| compound | case | theory | remark | ε(+1/0) − E_VBM, Si [eV] | trap depth below the Si conduction band, +1/0 transition [eV] | ε(+1/0) − E_VBM, a-SiO2 [eV] | Ec − E(+1/0), amorphous SiO2 [eV] | ε(0/-1) − E_VBM, Si [eV] | trap depth below the Si conduction band, 0/-1 transition [eV] |
|---|---|---|---|---|---|---|---|---|---|
| a Si vacancy near the interface of SiO2 on Si(001) (model 3) | 2.0 Å into the Si from interface 2, at a site bonded to 4 Si | hybrid DFT (HSE06) | one site in one model; one charge is only metastable; the defect moves or rebonds away from this site; includes a wider rearrangement of the stack; not converged with the cell's size; this method missed its lab check | -1.45 | 2.57 | 2.70 | 4.77 | 1.51 | -0.39 |